Simulation summary

orthorhombic tin dioxide [Ibam, orthorhombic] by DFT (PBEsol) -> ΔEf -1.41 eV atom⁻¹ [observed: SnO2 (tetragonal, P42/mnm): formation enthalpy -580.7 kJ/mol (298 K)]
cubic intermetallic TaPtAl [F-43m, cubic] by mBEEF -> ΔEf -0.83 eV atom⁻¹
Pd2CuSn2 [P-3m1] by DFT (PBEsol) -> ΔEf -0.37 eV atom⁻¹
trigonal intermetallic Ru₃Rh₂Pt [P3m1, trigonal] by DFT (PBEsol) -> ΔEf 0.04 eV atom⁻¹
LaAlGe [P6/mmm] by DFT (PBEsol) -> ΔEf -0.61 eV atom⁻¹
tetragonal K₂GeCl₆ [I4/m, tetragonal] by SCAN (remark: doubtful: it includes the strain energy of another functional's geometry) -> ΔEf -1.59 eV atom⁻¹
trigonal Ti₂N₂S [P-3m1, trigonal] by DFT (PBEsol) -> ΔEf -1.52 eV atom⁻¹
tetragonal barium silver arsenide (BaAg₂As₂) [I4/mmm, tetragonal] by HSE06 hybrid DFT -> ΔEf -0.58 eV atom⁻¹
tetragonal SnSiSe₄ [I-4, tetragonal] by DFT (PBEsol) -> ΔEf -0.35 eV atom⁻¹
Fe2RuAl3 [P4/mmm] by DFT (PBEsol) -> ΔEf -0.44 eV atom⁻¹
monoclinic K₂YBiSe₂S₂ [P2/m, monoclinic] by r2SCAN meta-GGA -> ΔEf -1.53 eV atom⁻¹
hexagonal intermetallic YPtAl [P-62m, hexagonal] by vdW-DF-C09 -> ΔEf -1.15 eV atom⁻¹
tetragonal intermetallic Pt₂AgCu₃ [P4/mmm, tetragonal] by r2SCAN meta-GGA -> ΔEf -0.09 eV atom⁻¹
tetragonal intermetallic CaMg₂Ag₃ [P4/mmm, tetragonal] by HSE06 hybrid DFT -> ΔEf -0.21 eV atom⁻¹
triclinic TlInCl₄Br₂ [P1, triclinic] by rVV10 -> ΔEf -1.01 eV atom⁻¹
orthorhombic intermetallic CaNiIn₂ [Cmcm, orthorhombic] by optPBE-vdW -> ΔEf -0.39 eV atom⁻¹
tetragonal intermetallic Ni₂AuCu₃ [P4/mmm, tetragonal] by HSE06 hybrid DFT -> ΔEf 0.10 eV atom⁻¹
monoclinic BaHfSbP [Cm, monoclinic] by SevenNet-l3i5 (machine-learned potential) -> ΔEf -0.92 eV atom⁻¹
monoclinic In₄S₄TeSe [C2/m, monoclinic] by PET-MAD-S 1.6 (machine-learned potential) -> ΔEf -0.62 eV atom⁻¹
tetragonal intermetallic SrCd₃Ga [I4mm, tetragonal] by r²SCAN+D3(BJ) -> ΔEf -0.33 eV atom⁻¹
rhombohedral TlAsS₂ [R3m, rhombohedral] by DFT-LDA -> ΔEf -0.32 eV atom⁻¹
rhombohedral In₄GaAs₃Sb₂ [R3m, rhombohedral] by PET-OMAD-S (machine-learned potential) -> ΔEf -0.12 eV atom⁻¹
orthorhombic intermetallic Cd₄Al [Immm, orthorhombic] by DFT (PBEsol) -> ΔEf 0.07 eV atom⁻¹
tetragonal intermetallic Cu₅NiSn₂ [I4/mmm, tetragonal] by MS2 (remark: doubtful: it includes the strain energy of another functional's geometry) -> ΔEf -0.05 eV atom⁻¹